Simulation summary

We ran PET-OMAD-S (machine-learned potential) on tetragonal Al₂GaP₂As (I4mm, No. 107) (under biaxial strain of +1% in the (110) plane) and found that its energy relative to the unstrained cell is 2.171 meV/atom and its mean in-plane stress, positive in tension is 2.015 GPa.

We ran PET-MAD-S 1.6 (machine-learned potential) on orthorhombic ordered Mg₀.₂₅Zn₀.₇₅O (Pmc2₁, No. 26) (+4.5% shear deformation between [010] and [001]) and found that its energy relative to the unstrained cell is 2.963 meV/atom and its shear stress is 1.814 GPa.

When tetragonal NbAs (I4₁md, No. 109) (-2.25% strain along the [110] axis, no transverse cell relaxation) is calculated with HSE06 hybrid DFT, the energy relative to the unstrained cell is 12.18 meV/atom and the uniaxial stress, positive in tension is -10.38 GPa.

We ran SevenNet-0 (machine-learned potential) on monoclinic BaIn₂O₄ (P2₁/m, No. 11) (under biaxial strain of +1.6% in the (100) plane) and found that its energy relative to the unstrained cell is 4.286 meV/atom and its mean in-plane stress, positive in tension is 2.535 GPa.